Computed values

Within r²SCAN, YMn3AlB (Amm2, No. 38) is found to have a net magnetization of 0.00 μB/atom. Within r²SCAN, Ti2Se5 (P21/m) is found to have a net magnetization of 0.00 μB/atom. MgSn3As2Br2 (R3m, No. 160) was studied in r²SCAN+rVV10, where its net magnetization equals 0.00 μB/atom. Within r²SCAN, TcO2 (P4_2/mnm, No. 136) is found to have a net magnetization of 0.00 μB/atom. Within r²SCAN, Y2CuHfO6 (C2/m, No. 12) is found to have a net magnetization of 0.00 μB/atom. LiMnTe2 (Fd-3m) was studied in r²SCAN, where its net magnetization equals 1.00 μB/atom. LiPd2Al (I4/mmm, No. 139) was studied in r²SCAN, where its net magnetization equals 0.00 μB/atom. Within r²SCAN, Ru3Ge (P6_3/mmc, No. 194) is found to have a net magnetization of 0.00 μB/atom. InGaS (Cmcm, No. 63) was studied in r²SCAN+rVV10, where its net magnetization equals 0.00 μB/atom. Within r²SCANh, SnWO4 (Pnna, No. 52) is found to have a net magnetization of 0.00 μB/atom. Within r²SCAN, BiRuTcO6 (P-31c, No. 163) is found to have a net magnetization of 0.00 μB/atom. Within r²SCAN, PX-phase PbTiO3 is found to have a net magnetization of 0.00 μB/atom.